Calculated properties

Crystal & Symmetry & Case & Method & Remark & Result \\
\hline
bare W(110) & - & (cyclopentadienyl)tris(dimethylamido)hafnium adsorbed on a full inhibitor layer of butylamine (bound by BuNH2 → C4H10N* + ½ H2; 6.1 per nm²), less one molecule per cell,, 1.48 nm² cell, gas at 10 Pa & transition-state theory on r²SCAN+rVV10 & not checked against measurements; with estimated vibrations & log10 of the equilibrium fractional coverage by the intact molecule at 250 °C, ignoring reactions -9.0 \\
Rh(111) surface vacancy (fcc) & - & bulk-truncated surface & PBEsol & the same calculation in r2SCAN missed its lab check on pure metals' adatoms & migration energy barrier 1.56 eV; activation energy of diffusion, formation plus migration 2.95 eV \\
reaction Ru(Me-amd)2(CO)2* → Ru(Me-amd)(CO)2* + Me-amd* on Al-terminated RuAl(100) & - & Me-amd: N,N'-dimethylacetamidinate & optB88-vdW//rev-vdW-DF2 & this method puts whole depositions too far uphill & reaction energy with each species adsorbed separately -3.50 eV \\
the reaction SiCl* → Cl* + Si* on Si-terminated tetragonal WSi2(112) & - & - & r²SCAN+rVV10//rev-vdW-DF2 & the same calculation in rev-vdW-DF2 missed its lab check & activation energy from the adsorbed reactant 0.39 eV \\
the reaction H2* → 2 H* on Mo(110) precovered with 10.7 O per nm² & - & 1.12 nm² cell & r²SCAN+rVV10//rev-vdW-DF2 & not checked against measurements; the layer rearranges into a lower form than its reference; the layer has a lower arrangement that the search missed & reaction energy with each species adsorbed separately -0.77 eV \\
reaction CH$_3$NC(CH$_3$)NCH$_2$* + O* → CH$_3$NC(CH$_3$)NCH* + OH* on the Ru(10$\bar{1}$1) surface & - & - & rev-vdW-DF2 & - & carbon-hydrogen distance in the activated complex (bond being broken) 1.39 Å; r(H···O) of the newly forming bond in the transition structure 1.29 Å; magnitude of the imaginary vibrational wavenumber at the saddle point, slab kept rigid 1565 1/cm; net adsorbate charge at the transition state from Bader analysis -1.22 e; E$_{ZPE}$(TS) − E$_{ZPE}$(IS) -0.12 eV \\
gas-phase dissociation AsH(tBu)⁺ (rearranged) → AsH⁺ + tBu & - & - & ωB97M-V//ωB97X-D3(BJ) & not checked against measurements & D(0 K) 4.01 eV \\
gas-phase reaction SnH3(iPr) → SnH4 + propene & - & - & CCSD(T)//PBE0-D3(BJ) & not checked against measurements & one-step activation enthalpy at 298 K 348.5 kJ mol⁻¹ \\
tetragonal (P42/nmc) Hf0.5Zr0.5O2 with Ga on 12.5% of the cation sites and Ta on 12.5% of the cation sites & - & stress-free, one quasi-random Hf12Zr12Ga4Ta4O64 cell & LDA & the same calculation in r2SCAN+rVV10 missed its lab check; the tetragonal cell is distorted, and is tetragonal only on average; the cell is held, and may deform if free; linear only in small fields & mean static dielectric constant at fixed strain 40.5; smallest principal value of ε$_r$^S (static) 18.6; middle eigenvalue of the static dielectric tensor at fixed strain 40.3; largest principal static relative permittivity ε^S 62.7 \\
bare W(110) versus amorphous Si3N4 with 4.3 NH2 and 4.3 NH per nm² & - & initial uptake of MoCl5 after the inhibitor C6H6 (100 Pa; a full layer wherever it stays), precursor at 10 Pa & transition-state theory on rev-vdW-DF2//r²SCAN+rVV10 (no better than guessing on published processes) & this method missed its lab check on sticking probabilities; first steps on ideal surfaces, not a film's selectivity; one patch of a glass that a learned potential made; the limits are for a further step that takes 1 s or no time; the slab has a lower form; this approach missed its lab check on selectivity; uptake on Si3N4 may be too high; uptake on W(110) is rough & lower bound on log10(r$_{uptake}$ on W(110) / r$_{uptake}$ on Si$_3$N$_4$) at 550 °C -6.8; upper bound on log10 of the uptake-rate ratio, W(110) to Si$_3$N$_4$, at 550 °C -3.1 \\
Al$_{11}$La$_3$ & Immm, No. 71 & r2SCAN-relaxed structure, a < b < c & HSE06 & - & ballistic-limit conductance per cross-sectional area, current crossing the (111) plane 0.280 ×10¹⁵ S/m² \\
dissociative electron ionisation of an isolated BO(OH) molecule giving neutral B(OH), O⁺ and 2 outgoing electrons & - & - & B2GP-PLYP-D3(BJ)//ωB97X-D3(BJ) & not checked against measurements & thermochemical threshold at 0 K 21.37 eV \\
SiO$_2$ (amorphous, dried, strained and exposed Si, free OH: 1.4/nm²) & - & O atom (bonded to C, and to Si of the surface) of intact adsorbed tBuCOOH, areal coverage of 0.69 per square nanometer & HSE06 ΔSCF on r²SCAN+rVV10 geometries & not checked against measurements; one small patch, and a learned potential made the glass; the surface is metastable, as it has a lower form; at best metastable, as a reacted form is lower & core-level O 1s binding-energy shift (relative to O bonded to C in gaseous tBuCOOH) 1.91 eV \\
a-InGaZnO$_4$ (cooling rate 270 K/ps) & - & H atom (of a hydroxyl; nearest O at 0.971 and 1.97 Å; its O has Ga at 1.92 Å (which has 5 O), Zn at 2.01 Å (4 O), In at 2.50 Å (5 O)) at interstitial H (charge -1; as a hydroxyl; nearest metals Zn at 2.4 Å, Ga at 2.4 Å, Ga at 2.5 Å, In at 2.7 Å and Zn at 2.7 Å) & HSE06 on r²SCAN geometries & such values missed their lab check, which had only other elements; a learned potential made the glass; the structure isn't a minimum in HSE06; it may ionize in a larger cell; metals trap two of the electrons, and in HSE06 such forms are almost never as stable as charge +1 & ²H C_Q 0.279 MHz; asymmetry η$_Q$ of the quadrupole coupling tensor 0.05 \\
the reaction CH3CH(CH)NCHCH* → CH3C(CH)NCHCH* + H* on Ni/Si-terminated NiSi(010) (axes b < a < c) & - & - & RPBE//rev-vdW-DF2 & - & activation energy from the adsorbed reactant 0.93 eV \\
H2O adsorbed on bare zinc-blende ZnS(110) & - & coverage 0.82 per nm², intact & rev-vdW-DF2//r²SCAN+rVV10 & the same calculation in r2SCAN+rVV10 missed its lab check & E$_{slab}$+ads − E$_{slab}$ − E$_{ads}$,free -0.84 eV \\
Ga(OH)$_2$(H$_2$O)-OZn(OH)(H$_2$O)$_2$ + HCl reaction in water (Ga-O cleavage, cluster model of In, Ga, Zn or Sn oxide, e.g. IGZO, ITO) & - & 3 more waters included explicitly, 1 mol dm⁻³ etchant with its components already associated, metal first takes up the new ligand & B3LYP-D4/C-PCM & this method missed its lab check; the metal has fewer neighbors than in many solids, so may react far more easily than its film; the metal may hold too few waters; ωB97M-V's barriers on metals are below measured ones; forms with a further bridge, which can be much lower, were left out & Gibbs free energy rise ΔG (25 °C, between the two barrier-defining points of ωB97M-V) 42.3 kJ mol⁻¹ \\
Be & P63/mmc & I3 (T2) stacking fault on (0001) & PBEsol on r²SCAN geometries & not checked against measurements & planar fault energy 455 mJ/m² \\
4H-SiC & - & iridium on the carbon site, 1×10²⁰ cm⁻³ defects of charge +1 on quasi-cubic C sites of the 4H lattice, at 300 K within the RTA, ignoring scattering by free carriers & HSE06 (partly with r²SCAN force constants) + T-matrix and Boltzmann transport & the same calculation in r2SCAN missed its lab check on dopants that give free carriers; the defect's scattering is probably a little low; from a small supercell, whose images affect the defect strongly & cut-off frequency below which phonon modes account for 50% of the lattice heat conduction 5.8 THz; phonon mean free path at 50% cumulative thermal conductivity 150 nm \\
reaction of PtCl* with H* to form Pt* and HCl* on Si-terminated PtSi(011) (cell with b < a < c) & - & - & harmonic transition-state theory on rev-vdW-DF2 & this method missed its lab check on barriers; only an estimate, as no saddle converged & lg(k$_f$/s⁻¹) at 200 °C, site-normalised, unit coverages -4.7; lg(k$_f$/s⁻¹) at 300 °C, site-normalised, unit coverages -1.5; lg(k$_f$/s⁻¹) at 400 °C, site-normalised, unit coverages 0.8; log10 of the backward rate constant in site⁻¹ s⁻¹ at 300 °C and unit coverages 11.4 \\
the reaction IrCp(CO)2* + H* → Ir(CO)2* + CpH* on Si-terminated IrSi(011) (axes b < a < c) & - & - & r²SCAN+rVV10//rev-vdW-DF2 & this method puts whole depositions too far uphill & reaction energy with each species adsorbed separately -1.39 eV \\
gaseous SiHFBrI & - & name: bromofluoroiodosilane & ωB97X-D3(BJ) & - & zero-point energy 0.388 eV; lowest harmonic vibrational frequency 103 1/cm; highest harmonic vibrational frequency 2328 1/cm \\
(Ga, F) co-substituted perovskite CaTiO$_3$ (1 Ga on Ti sites and 1 F on O sites per 8 formula units) & - & zero-stress geometry in P1, lowest-energy atomic arrangement found, axes chosen so that a$_{pc}$ ≤ b$_{pc}$ ≤ c$_{pc}$ & LDA & not checked against measurements; functionals disagree on how polar it is; includes local shifts around the defects & mean Ti polar displacement ⟨u$_a$⟩ 0.009 Å; average polar shift of Ti in the b direction 0.001 Å; mean Ti polar displacement ⟨u$_c$⟩ 0.028 Å \\
gas-phase negative ion formation via e⁻ + GaO(OH) → Ga(OH) + O⁻ & - & - & PBE0-D3(BJ)//ωB97X-D3(BJ) & not checked against measurements & thermochemical threshold at 0 K 1.72 eV \\
dissociative electron ionisation of an isolated OsO$_3$F molecule giving neutral OsO$_2$F, O⁺ and 2 outgoing electrons & - & - & PBE0-D3(BJ)//ωB97X-D3(BJ) & not checked against measurements & thermochemical threshold at 0 K 17.66 eV \\
bilayer of WSSe (S-W-Se from the bottom) on MoSSe (Se-Mo-S from the bottom) sliding from AbA BcB to AbA CaC stacking & - & bottom-up stacking notation, uppercase anions, strained into a commensurate 1×1 cell & r²SCAN+rVV10 & not checked against measurements & switchable 2D polarization (half the absolute change in out-of-plane dipole moment per unit area) 0.567 pC/m; interlayer binding energy E$_b$ (AbA CaC stacking) 21.69 meV/Å^2; energy barrier for sliding out of AbA CaC stacking 16.08 meV per unit cell; sliding barrier per area (initial stacking AbA CaC) 1.773 meV/Å^2; sliding barrier (out of AbA BcB stacking) 14.95 meV per unit cell; max. interlayer shear stress (initial stacking AbA CaC) 473 MPa \\
Ge–Ge bond oxidation in GeH(OH)$_2$-GeH$_3$ (a germanium cluster model) by H$_2$O$_2$ in aqueous solution & - & stepwise oxidation mechanism, 3 additional explicit waters, etchant concentration 1 mol/L & ωB97M-V/C-PCM//B3LYP-D4 & this method missed its lab check & complexation free energy at 25 °C (reactant complex minus separated reactants) 17.2 kJ mol⁻¹; ΔG$_{IM}$ relative to the sum of the isolated reactants (adduct intermediate, T = 25 °C) 87.4 kJ mol⁻¹; ΔG(TS2) vs. separated reactants (Ge–O forming, Ge–Ge and O–O breaking, 25 °C) 130.5 kJ mol⁻¹; Gibbs free energy of the product complex relative to the separated reactants at 25 °C -363.4 kJ mol⁻¹ \\
dissociative ionization of gas-phase FeI$_2$(CO)$_3$ by electron impact to give FeI(CO)$_3$⁺ + I + 2e⁻ & - & - & B2GP-PLYP-D3(BJ)//ωB97X-D3(BJ) & not checked against measurements; a ground state's spin is unsure & thermochemical threshold at 0 K 9.39 eV \\
HfO$_2$($\bar{1}$11) (monoclinic, clean surface) & - & surface Hf atom (bonded to 6 O, and to C of the adsorbate; 0.8 Å below the adsorbate-free surface's top heavy atom) beside intact adsorbed GaMe3, areal coverage of 0.76 per square nanometer & r²SCAN ΔSCF on r²SCAN+rVV10 geometries & its lab check passed, but had no case like this; less sure for a transition metal in a compound & ΔE$_B$(Hf 4f7/2) relative to the substrate line 0.07 eV; initial-state Hf 4f7/2 chemical shift referenced to the substrate signal 0.06 eV; relaxation contribution to the Hf 4f7/2 chemical shift with respect to the substrate peak 0.01 eV \\
anatase TiO$_2$:Y (2 Y replacing Ti, 1 O vacancy, 8-formula-unit cell) & - & lowest in energy of the arrangements tried, relaxed to σ$_{ij}$ = 0, P1 space group, ideal anatase frame with a ≤ b, one domain, fixed-strain response at 0 K & PBEsol & the same calculation in r2SCAN+rVV10 missed its lab check; the anatase cell is probably only metastable; the anatase cell is partly reconstructed & secant permittivity along b between ±1 MV/cm 24.8; electric-field-induced polarisation at 1 MV/cm along the stiffer of +b and −b 1.94 μC/cm²; ESD at 1 MV/cm along b (stiffer bias polarity) 0.95 J/cm³; change in polarization on applying 1 MV/cm along the softer of the ±b directions 2.28 μC/cm²; stored energy density at 1 MV/cm along the b axis for the softer field polarity 1.19 J/cm³ \\
gaseous Ta(OH)2 & - & name: dihydroxotantalum & B2GP-PLYP-D3(BJ)//ωB97X-D3(BJ) & a ground state's spin is unsure; spin-contaminated & electronic spin-state splitting E$_{quartet}$ − E$_{doublet}$ 0.10 eV \\
Cu$_2$O(100) surface bearing 5.6 bridging OH groups per nm², representing the native oxide of copper & - & reaction Ru(tmm)(CO)3 → Ru(tmm)(CO)2* + CO (Ru(tmm)(CO)3 = tricarbonyl(trimethylenemethane)ruthenium) at a full inhibitor layer of acetic acid (bound by AcOH + OH* → C2H3O2* + H2O; 5.6 per nm²), lateral cell area: 1.43 nm² & r²SCAN+rVV10 & not checked against measurements; a surface atom is drawn up, over an unknown barrier; from a constrained structure, not a true saddle; its electronic state is in doubt & TS energy relative to separated reactants 3.37 eV; activation barrier relative to the adsorbed state 3.84 eV; TS energy on the inhibited surface relative to that on the uninhibited surface, each at its best site 2.91 eV \\